Computed values

crystal & space group & system & method & magnetic moment [μB/atom] \\
\hline
CrCo$_{2}$ & Cm & at 4 GPa & GGA-PBEsol & 0.1 \\